Formula  System  Theory  Remark  Bond cleavage energy at 0 K [eV]
TaHF₃ → TaHF₂ + F (gas phase)  -  PBE0-D3(BJ)//ωB97X-D3(BJ)  not checked against measurements; a ground state's spin is unsure  5.88
reaction MoF₄(OH)(g) → MoF₄(g) + OH(g)  -  CCSD(T)//ωB97X-D3(BJ)  not checked against measurements; some of this molecule's thresholds have a large triples correction  3.41
the gas-phase dissociation Y(SiH3)3 → Y(SiH3)2 + SiH3  -  B2GP-PLYP-D3(BJ)//ωB97X-D3(BJ)  not checked against measurements  2.35
gas-phase dissociation 1-C6H12 → CH2CHCH2CH2CH2 + CH3  parent molecule: 1-hexene  B2GP-PLYP-D3(BJ)//ωB97X-D3(BJ)  not checked against measurements  3.67
gas-phase dissociation IrCp(CO)(NMe3) → IrCp(NMe3) + CO  -  B2GP-PLYP-D3(BJ)//ωB97X-D3(BJ)  not checked against measurements  3.19
gas-phase dissociation Mo(NtBu)2H2 → Mo(NtBu)2H + H  -  ωB97M-V//ωB97X-D3(BJ)  not checked against measurements  3.05
reaction SiF(NH₂)₃(g) → SiF(NH₂)₂(g) + NH₂(g)  -  ωB97M-V//ωB97X-D3(BJ)  not checked against measurements  4.97
gas-phase dissociation NHiPr → iPr + NH  parent molecule: isopropylaminyl radical  ωB97M-V//ωB97X-D3(BJ)  not checked against measurements  3.32
gas-phase dissociation Ru(CO)2(PMe3) → Ru(CO)(PMe3) + CO  -  ωB97M-V//ωB97X-D3(BJ)  not checked against measurements; a ground state's spin is unsure  1.79
MnBr(CO) → Mn(CO) + Br (gas phase)  -  CCSD(T)//ωB97X-D3(BJ)  not checked against measurements; spin-contaminated; a ligand is only loosely held, with no true bond  3.25
reaction In(SH)₂(g) → In(SH)(g) + SH(g)  -  ωB97M-V//ωB97X-D3(BJ)  not checked against measurements  1.40
the gas-phase dissociation InMe(OMe) → In(OMe) + CH3  -  B2GP-PLYP-D3(BJ)//ωB97X-D3(BJ)  not checked against measurements  0.54